rhombohedral ZnInGaO$_4$ (indium gallium zinc oxide) (space group R3m), interstitial lithium atom (Li$_\text{i}$)
functional: HSE
distance between Li and its nearest neighbor O in the +1 charge state: 1.98 Å